Calculated properties

* Ca3Ti2O7 (Cmc21): DD-r2SCANH difference between the lowest direct and fundamental band gaps (E_dir − Eg) in DD-r2SCANH 0.05 eV
* ordered Hg₀.₅Zn₀.₅Se (I4̄2d, #122): DD-r2SCANH with spin-orbit coupling difference between the lowest direct and fundamental band gaps (E_dir − Eg) in DD-r2SCANH 0.00 eV
* stannite Cu₂ZnSiTe₄ (I4̄2m, #121): DD-r2SCANH with spin-orbit coupling difference between the lowest direct and fundamental band gaps (E_dir − Eg) in DD-r2SCANH 0.09 eV
* CuAl₅Te₈ (P4̄2m, #111): DD-r2SCANH with spin-orbit coupling difference between the lowest direct and fundamental band gaps (E_dir − Eg) in DD-r2SCANH 0.00 eV
* CsGaS2-mC16 (C2/c): DD-r2SCANH with spin-orbit coupling difference between the lowest direct and fundamental band gaps (E_dir − Eg) in DD-r2SCANH 0.01 eV
* cation-ordered wurtzite Zn₃WN₄: DD-r2SCANH with spin-orbit coupling difference between the lowest direct and fundamental band gaps (E_dir − Eg) in DD-r2SCANH 0.18 eV
* calcium-ferrite-type CaGa₂O₄: DD-r2SCANH with spin-orbit coupling difference between the lowest direct and fundamental band gaps (E_dir − Eg) in DD-r2SCANH 0.09 eV
* MgZn3Te4 (P-43m): DD-r2SCANH with spin-orbit coupling difference between the lowest direct and fundamental band gaps (E_dir − Eg) in DD-r2SCANH 0.00 eV
* cubic Hf3N4 (I-43d): DD-r2SCANH with spin-orbit coupling difference between the lowest direct and fundamental band gaps (E_dir − Eg) in DD-r2SCANH 0.00 eV
* Nb2AsS10 (P21212): DD-r2SCANH with spin-orbit coupling difference between the lowest direct and fundamental band gaps (E_dir − Eg) in DD-r2SCANH 0.07 eV
* Cd₅OS₄ (I4̄, #82): DD-r2SCANH with spin-orbit coupling difference between the lowest direct and fundamental band gaps (E_dir − Eg) in DD-r2SCANH 0.00 eV
* CaTa₂N₄ (Cmcm, #63): DD-r2SCANH with spin-orbit coupling difference between the lowest direct and fundamental band gaps (E_dir − Eg) in DD-r2SCANH 0.48 eV
* barium metatantalate (BaTa₂O₆) (Pbam, #55): DD-r2SCANH with spin-orbit coupling difference between the lowest direct and fundamental band gaps (E_dir − Eg) in DD-r2SCANH 0.60 eV
* chalcopyrite zinc germanium phosphide: DD-r2SCANH with spin-orbit coupling difference between the lowest direct and fundamental band gaps (E_dir − Eg) in DD-r2SCANH 0.18 eV
* Sc₃AlO₆ (R3̄, #148): DD-r2SCANH difference between the lowest direct and fundamental band gaps (E_dir − Eg) in DD-r2SCANH 0.05 eV
* NaLiTe (Pnma, #62): DD-r2SCANH with spin-orbit coupling difference between the lowest direct and fundamental band gaps (E_dir − Eg) in DD-r2SCANH 0.29 eV